Calculated properties

## VHfTaC3 (space group I4mm), (1 0 0) surface, 6.3 Å film
HISS+SOC results
work function: 4.11 eV